compound  symmetry  case  functional  remark  result
orthorhombic Mg$_4$Te$_3$S  Pmm2, orthorhombic  conduction electrons  HSE06 + spin-orbit coupling  -  thermoelectric power at 900 K and a carrier density of 1e+18 cm⁻³ -469 μV K⁻¹; thermoelectric power at 900 K and a carrier density of 1e+19 cm⁻³ -275 μV K⁻¹; thermoelectric power at 900 K and a carrier density of 1e+20 cm⁻³ -116 μV K⁻¹
cubic Zn$_4$TeSe$_3$  P$\bar{4}$3m, cubic  hole-type charge carriers  HSE06 + spin-orbit coupling  -  thermoelectric power at 900 K and a carrier density of 1e+18 cm⁻³ 642 μV K⁻¹; thermoelectric power at 900 K and a carrier density of 1e+19 cm⁻³ 444 μV K⁻¹; thermoelectric power at 900 K and a carrier density of 1e+20 cm⁻³ 254 μV K⁻¹; thermoelectric power at 900 K and a carrier density of 1e+21 cm⁻³ 109 μV K⁻¹
monoclinic Ca$_2$ZnF$_6$  P2$_1$/c, monoclinic  conduction electrons  r2SCAN + spin-orbit coupling  -  thermoelectric power at 900 K and a carrier density of 1e+18 cm⁻³ -567 μV K⁻¹; thermoelectric power at 900 K and a carrier density of 1e+19 cm⁻³ -370 μV K⁻¹; thermoelectric power at 900 K and a carrier density of 1e+20 cm⁻³ -183 μV K⁻¹
monoclinic Sb$_2$AsSe$_2$  C2/m, monoclinic  conduction electrons  HSE06 + spin-orbit coupling  -  thermoelectric power at 900 K and a carrier density of 1e+18 cm⁻³ -122 μV K⁻¹; thermoelectric power at 900 K and a carrier density of 1e+19 cm⁻³ -236 μV K⁻¹; thermoelectric power at 900 K and a carrier density of 1e+20 cm⁻³ -182 μV K⁻¹; thermoelectric power at 900 K and a carrier density of 1e+21 cm⁻³ -70 μV K⁻¹
hexagonal SrYSi$_4$N$_7$  P6$_3$mc, hexagonal  conduction electrons  r2SCAN + spin-orbit coupling  -  thermoelectric power at 900 K and a carrier density of 1e+18 cm⁻³ -588 μV K⁻¹; thermoelectric power at 900 K and a carrier density of 1e+19 cm⁻³ -392 μV K⁻¹; thermoelectric power at 900 K and a carrier density of 1e+20 cm⁻³ -218 μV K⁻¹; thermoelectric power at 900 K and a carrier density of 1e+21 cm⁻³ -100 μV K⁻¹
orthorhombic SrYCuTe₂S  #63  valence-band holes  r2SCAN + spin-orbit coupling  The undoped crystal's own electrons and holes change the coefficient by 10 μV/K or more up to 10¹⁸ per cm³ at 900 K, and the second set's often at heavier doping and lower temperature too. Those values hang on the gap, and on giving electrons and holes the same relaxation time. r2SCAN usually makes a gap too narrow. HSE06 gives these bands a gap of 1.04 eV  thermoelectric power at 900 K and a carrier density of 1e+18 cm⁻³ 255 μV K⁻¹; thermoelectric power at 900 K and a carrier density of 1e+19 cm⁻³ 418 μV K⁻¹; thermoelectric power at 900 K and a carrier density of 1e+20 cm⁻³ 240 μV K⁻¹; thermoelectric power at 900 K and a carrier density of 1e+21 cm⁻³ 93 μV K⁻¹
hexagonal zinc oxide  P6$_3$mc, hexagonal  conduction electrons  HSE06 + spin-orbit coupling  -  thermoelectric power at 900 K and a carrier density of 1e+18 cm⁻³ -461 μV K⁻¹; thermoelectric power at 900 K and a carrier density of 1e+19 cm⁻³ -268 μV K⁻¹; thermoelectric power at 900 K and a carrier density of 1e+20 cm⁻³ -103 μV K⁻¹
tetragonal CaGaAlSe$_4$  P4/nbm, tetragonal  conduction electrons  HSE06 + spin-orbit coupling  -  thermoelectric power at 900 K and a carrier density of 1e+18 cm⁻³ -654 μV K⁻¹; thermoelectric power at 900 K and a carrier density of 1e+19 cm⁻³ -457 μV K⁻¹; thermoelectric power at 900 K and a carrier density of 1e+20 cm⁻³ -269 μV K⁻¹; thermoelectric power at 900 K and a carrier density of 1e+21 cm⁻³ -117 μV K⁻¹
hexagonal YMgAl  P$\bar{6}$2m, hexagonal  conduction electrons  r2SCAN + spin-orbit coupling  The undoped crystal's own electrons and holes change the coefficient by 10 μV/K or more up to 10²¹ per cm³ at 300 K, up to 10²¹ at 600 K and up to 10²¹ at 900 K, and the second set's often at heavier doping and lower temperature too. Those values hang on the overlap, and on giving electrons and holes the same relaxation time. r2SCAN can close a real gap. HSE06 gives these bands no gap  thermoelectric power at 900 K and a carrier density of 1e+18 cm⁻³ -24 μV K⁻¹; thermoelectric power at 900 K and a carrier density of 1e+19 cm⁻³ -25 μV K⁻¹; thermoelectric power at 900 K and a carrier density of 1e+20 cm⁻³ -28 μV K⁻¹; thermoelectric power at 900 K and a carrier density of 1e+21 cm⁻³ -44 μV K⁻¹
Ca2SeS  R-3m  electrons  HSE06 + spin-orbit coupling  -  thermoelectric power at 900 K and a carrier density of 1e+18 cm⁻³ -636 μV K⁻¹; thermoelectric power at 900 K and a carrier density of 1e+19 cm⁻³ -438 μV K⁻¹; thermoelectric power at 900 K and a carrier density of 1e+20 cm⁻³ -245 μV K⁻¹; thermoelectric power at 900 K and a carrier density of 1e+21 cm⁻³ -88 μV K⁻¹
BiSe2  C2/m  holes  HSE06 + spin-orbit coupling  -  thermoelectric power at 900 K and a carrier density of 1e+18 cm⁻³ -25 μV K⁻¹; thermoelectric power at 900 K and a carrier density of 1e+19 cm⁻³ 311 μV K⁻¹; thermoelectric power at 900 K and a carrier density of 1e+20 cm⁻³ 301 μV K⁻¹; thermoelectric power at 900 K and a carrier density of 1e+21 cm⁻³ 128 μV K⁻¹
Ba2BiSbO6  Fm-3m  electrons  r2SCAN + spin-orbit coupling  -  thermoelectric power at 900 K and a carrier density of 1e+18 cm⁻³ -640 μV K⁻¹; thermoelectric power at 900 K and a carrier density of 1e+19 cm⁻³ -443 μV K⁻¹; thermoelectric power at 900 K and a carrier density of 1e+20 cm⁻³ -251 μV K⁻¹; thermoelectric power at 900 K and a carrier density of 1e+21 cm⁻³ -97 μV K⁻¹
cubic SrCa$_3$O$_4$  Pm$\bar{3}$m, cubic  hole-type charge carriers  HSE06 + spin-orbit coupling  -  thermoelectric power at 900 K and a carrier density of 1e+18 cm⁻³ 843 μV K⁻¹; thermoelectric power at 900 K and a carrier density of 1e+19 cm⁻³ 644 μV K⁻¹; thermoelectric power at 900 K and a carrier density of 1e+20 cm⁻³ 447 μV K⁻¹; thermoelectric power at 900 K and a carrier density of 1e+21 cm⁻³ 254 μV K⁻¹
monoclinic InSbS$_4$  P2/m, monoclinic  hole-type charge carriers  HSE06 + spin-orbit coupling  -  thermoelectric power at 900 K and a carrier density of 1e+18 cm⁻³ 642 μV K⁻¹; thermoelectric power at 900 K and a carrier density of 1e+19 cm⁻³ 515 μV K⁻¹; thermoelectric power at 900 K and a carrier density of 1e+20 cm⁻³ 322 μV K⁻¹; thermoelectric power at 900 K and a carrier density of 1e+21 cm⁻³ 164 μV K⁻¹
triclinic CuAlCOCl$_4$  P$\bar{1}$, triclinic  hole-type charge carriers  HSE06 + spin-orbit coupling  The holes are so heavy that they may hop rather than move in bands, which the calculation assumes  thermoelectric power at 900 K and a carrier density of 1e+18 cm⁻³ 828 μV K⁻¹; thermoelectric power at 900 K and a carrier density of 1e+19 cm⁻³ 630 μV K⁻¹; thermoelectric power at 900 K and a carrier density of 1e+20 cm⁻³ 431 μV K⁻¹; thermoelectric power at 900 K and a carrier density of 1e+21 cm⁻³ 232 μV K⁻¹
zinc-blende HgSe  F-43m  electrons  HSE06 + spin-orbit coupling  -  thermoelectric power at 900 K and a carrier density of 1e+18 cm⁻³ -57 μV K⁻¹; thermoelectric power at 900 K and a carrier density of 1e+19 cm⁻³ -80 μV K⁻¹
trirutile zinc tantalate  -  hole-type charge carriers  HSE06 + spin-orbit coupling  -  thermoelectric power at 900 K and a carrier density of 1e+18 cm⁻³ 755 μV K⁻¹; thermoelectric power at 900 K and a carrier density of 1e+19 cm⁻³ 557 μV K⁻¹; thermoelectric power at 900 K and a carrier density of 1e+20 cm⁻³ 362 μV K⁻¹; thermoelectric power at 900 K and a carrier density of 1e+21 cm⁻³ 187 μV K⁻¹
orthorhombic Cs$_2$SiAs$_2$  Ibam, orthorhombic  hole-type charge carriers  r2SCAN + spin-orbit coupling  -  thermoelectric power at 900 K and a carrier density of 1e+18 cm⁻³ 644 μV K⁻¹; thermoelectric power at 900 K and a carrier density of 1e+19 cm⁻³ 449 μV K⁻¹; thermoelectric power at 900 K and a carrier density of 1e+20 cm⁻³ 257 μV K⁻¹; thermoelectric power at 900 K and a carrier density of 1e+21 cm⁻³ 88 μV K⁻¹
hexagonal gallium iodate  P6$_3$, hexagonal  conduction electrons  r2SCAN + spin-orbit coupling  -  thermoelectric power at 900 K and a carrier density of 1e+18 cm⁻³ -740 μV K⁻¹; thermoelectric power at 900 K and a carrier density of 1e+19 cm⁻³ -541 μV K⁻¹; thermoelectric power at 900 K and a carrier density of 1e+20 cm⁻³ -343 μV K⁻¹; thermoelectric power at 900 K and a carrier density of 1e+21 cm⁻³ -150 μV K⁻¹
cubic zirconia  Fm$\bar{3}$m, cubic  hole-type charge carriers  HSE06 + spin-orbit coupling  -  thermoelectric power at 900 K and a carrier density of 1e+18 cm⁻³ 773 μV K⁻¹; thermoelectric power at 900 K and a carrier density of 1e+19 cm⁻³ 575 μV K⁻¹; thermoelectric power at 900 K and a carrier density of 1e+20 cm⁻³ 378 μV K⁻¹; thermoelectric power at 900 K and a carrier density of 1e+21 cm⁻³ 191 μV K⁻¹
rhombohedral GaAlP$_2$  R3m, rhombohedral  conduction electrons  r2SCAN + spin-orbit coupling  -  thermoelectric power at 900 K and a carrier density of 1e+18 cm⁻³ -658 μV K⁻¹; thermoelectric power at 900 K and a carrier density of 1e+19 cm⁻³ -460 μV K⁻¹; thermoelectric power at 900 K and a carrier density of 1e+20 cm⁻³ -268 μV K⁻¹; thermoelectric power at 900 K and a carrier density of 1e+21 cm⁻³ -118 μV K⁻¹
orthorhombic Ba$_4$RhSbO$_8$  Cmmm, orthorhombic  conduction electrons  HSE06 + spin-orbit coupling  -  thermoelectric power at 900 K and a carrier density of 1e+18 cm⁻³ -649 μV K⁻¹; thermoelectric power at 900 K and a carrier density of 1e+19 cm⁻³ -451 μV K⁻¹; thermoelectric power at 900 K and a carrier density of 1e+20 cm⁻³ -252 μV K⁻¹; thermoelectric power at 900 K and a carrier density of 1e+21 cm⁻³ -69 μV K⁻¹
monoclinic Ag$_2$PdP$_2$O$_7$  C2/c, monoclinic  hole-type charge carriers  r2SCAN + spin-orbit coupling  The undoped crystal's own electrons and holes change the coefficient by 10 μV/K or more up to 10¹⁸ per cm³ at 900 K, and the second set's often at heavier doping and lower temperature too. Those values hang on the gap, and on giving electrons and holes the same relaxation time. r2SCAN usually makes a gap too narrow. HSE06 gives these bands a gap of 3.13 eV  thermoelectric power at 900 K and a carrier density of 1e+18 cm⁻³ 763 μV K⁻¹; thermoelectric power at 900 K and a carrier density of 1e+19 cm⁻³ 578 μV K⁻¹; thermoelectric power at 900 K and a carrier density of 1e+20 cm⁻³ 380 μV K⁻¹; thermoelectric power at 900 K and a carrier density of 1e+21 cm⁻³ 182 μV K⁻¹
alpha-tin monosulfide  -  conduction electrons  HSE06 + spin-orbit coupling  -  thermoelectric power at 900 K and a carrier density of 1e+18 cm⁻³ -332 μV K⁻¹; thermoelectric power at 900 K and a carrier density of 1e+19 cm⁻³ -295 μV K⁻¹; thermoelectric power at 900 K and a carrier density of 1e+20 cm⁻³ -130 μV K⁻¹